Simulation summary

[SevenNet-l3i5 (machine-learned potential)] monoclinic Hf2O3S5Sn2 in Cm: highest zone-centre vibration of the computed cell = 672.3 cm⁻¹
[BLYP] orthorhombic trilithium antimonide (Li3Sb) in Immm: highest zone-centre vibration of the computed cell = 376.6 cm⁻¹
[CHGNet 0.3.0 (machine-learned potential)] AlGaP2 in P-4m2: highest zone-centre vibration of the computed cell = 293.2 cm⁻¹, energy of mixing from GaP and AlP in the F-43m structure = -4.901 meV/atom
[GGA-PBE] tetragonal Al2AsP in P-4m2: highest zone-centre vibration of the computed cell = 402.7 cm⁻¹, energy of mixing from AlAs and AlP in the F-43m structure = 8.097 meV/atom
[r²SCAN] triclinic GeS3SeSn in P1: highest zone-centre vibration of the computed cell = 398.4 cm⁻¹, energy of mixing from Sn2S3Se and Ge2S3Se in the C2 structure = -3.712 meV/atom
[MACE-MPA-0+D3(BJ) (machine-learned potential)] tetragonal O8Sn3Zr in I-42m: highest zone-centre vibration of the computed cell = 709.8 cm⁻¹
[r²SCAN] monoclinic sodium metaniobate (NaNbO3) in C2/c: highest zone-centre vibration of the computed cell = 789.0 cm⁻¹
[MACE-MPA-0+D3(BJ) (machine-learned potential)] orthorhombic Br8CdHg3 in Pmm2: highest zone-centre vibration of the computed cell = 180.2 cm⁻¹
[Stillinger-Weber (force field)] cubic Cd3Te4Zn in P-43m: highest zone-centre vibration of the computed cell = 249.2 cm⁻¹, energy of mixing from CdTe and ZnTe in the F-43m structure = 7.734 meV/atom
[MACE-MPA-0+D3(BJ) (machine-learned potential)] orthorhombic AlInN4Sc2 in Pmm2: highest zone-centre vibration of the computed cell = 644.8 cm⁻¹
[PET-OMat-S+D3(BJ) (machine-learned potential)] tetragonal As2S2Se in I41md (remark: doubtful: it relaxed to a cell whose proportions differ from the given one's by over 8%): highest zone-centre vibration of the computed cell = 370.9 cm⁻¹
[r2SCAN+D3(BJ)] Ga2HfZrP4F2 in Imm2: highest zone-centre vibration of the computed cell = 441.8 cm⁻¹
[LDA] cubic La3LuN4 in Pm-3m: highest zone-centre vibration of the computed cell = 290.8 cm⁻¹
[PET-MAD-S 1.6 (machine-learned potential)] Na2ZnHgH6 in Fm-3m: highest zone-centre vibration of the computed cell = 1453 cm⁻¹
[GGA-PBEsol] ScGaO3 in R3c: highest zone-centre vibration of the computed cell = 642.8 cm⁻¹, energy of mixing from Sc2O3 and Ga2O3 in the R-3c structure = 29.24 meV/atom
[Stillinger-Weber (force field)] zinc-blende mercury(II) selenide: highest zone-centre vibration of the computed cell = 216.3 cm⁻¹
[MACE-MPA-0+D3(BJ) (machine-learned potential)] monoclinic C2GeO4Si3 in C2: highest zone-centre vibration of the computed cell = 749.8 cm⁻¹, energy of mixing from Ge2CO2 and Si2CO2 in the I-4m2 structure = -15.97 meV/atom
[GGA-PBEsol] cubic Ag5Na3Se4 in P-43m: highest zone-centre vibration of the computed cell = 230.0 cm⁻¹
[PET-MAD-S 1.6 (machine-learned potential)] orthorhombic Ga3N10Sc6Y in Amm2: highest zone-centre vibration of the computed cell = 775.0 cm⁻¹
[SevenNet-0 (machine-learned potential)] monoclinic GeO6Si2 in C2: highest zone-centre vibration of the computed cell = 1084 cm⁻¹, energy of mixing from SiO2 and GeO2 in the P3221 structure = 12.70 meV/atom
[GFN1-xTB (tight binding)] CuAu-ordered Ga2PAs in P-4m2: highest zone-centre vibration of the computed cell = 313.4 cm⁻¹
[PBE+D3(BJ)] monoclinic antimony orthophosphate (SbPO4) in P21/m: highest zone-centre vibration of the computed cell = 1052 cm⁻¹
[PET-OMAD-S (machine-learned potential)] orthorhombic Ag2InSb in Pmm2: highest zone-centre vibration of the computed cell = 145.2 cm⁻¹
[SevenNet-l3i5 (machine-learned potential)] monoclinic Ge3SSeSnTe2 in Pm: highest zone-centre vibration of the computed cell = 232.4 cm⁻¹, energy of mixing from SnGe3Se2Te2 and SnGe3S2Te2 in the Pm structure = 0.969 meV/atom
[PET-OMAD-S+D3(BJ) (machine-learned potential)] trigonal MoO8TeZr in P3m1: highest zone-centre vibration of the computed cell = 987.8 cm⁻¹
[SevenNet-0+D3(BJ) (machine-learned potential)] tetragonal AlBrCl5Cs2In in I4mm: highest zone-centre vibration of the computed cell = 344.3 cm⁻¹, energy of mixing from Cs2InAlBr6 and Cs2InAlCl6 in the Fm-3m structure = 0.336 meV/atom
[GGA-PBE] cubic Cd4SeTe3 in P-43m: highest zone-centre vibration of the computed cell = 151.3 cm⁻¹, energy of mixing from CdTe and CdSe in the F-43m structure = 9.926 meV/atom
[PBEsol+D3] monoclinic Cd2GeS8SiZn2 in C2/m: highest zone-centre vibration of the computed cell = 446.2 cm⁻¹
[PET-OMat-S (machine-learned potential)] monoclinic GePt4Si3 in Pm: highest zone-centre vibration of the computed cell = 392.5 cm⁻¹, energy of mixing from PtSi and PtGe in the Pnma structure = 5.383 meV/atom
[GGA-PBEsol] zinc-blende SnC in F-43m: highest zone-centre vibration of the computed cell = 631.3 cm⁻¹
[GGA-PBE] Si2N2O in Imm2: highest zone-centre vibration of the computed cell = 1048 cm⁻¹
[GGA-PBE] Al3GaN4, sheet: highest zone-centre vibration of the computed cell = 868.3 cm⁻¹